formula & space group & method & E$_{form}$ [eV atom⁻¹] \\
\hline
GaSn$_4$Sb & P6$_3$mc & r2SCAN+rVV10 & -0.02 \\
La$_2$ZnRhSe$_6$ & P$\bar{1}$ & r2SCAN+rVV10 & -1.44 \\
Cu3PdSbSe5 & Pma2 & r2SCAN+rVV10 & -0.26 \\
BaAs$_2$O$_6$ & P4$_1$32 & DFT (PBEsol) & -1.79 \\
MnGa$_2$Si$_3$ & Cmmm & r2SCAN meta-GGA & -0.05 \\
W4MnSi2 & C2 & r2SCAN meta-GGA & -0.13 \\
LaYNiS$_5$ & P2$_1$/m & r2SCAN+rVV10 & -1.54 \\
InGe$_2$Sb & I$\bar{4}$2d & r2SCAN+rVV10 & 0.08 \\
Hf$_4$Zr$_3$N & C2 & r2SCAN meta-GGA & -0.52 \\
Sc$_3$NbN$_4$ & P6$_3$/mmc & r2SCAN meta-GGA & -2.03 \\
Co4Ni3B3 & P63mc & r2SCAN meta-GGA & -0.15 \\
CdMoTe$_2$ & R$\bar{3}$m & r2SCAN+rVV10 & -0.12 \\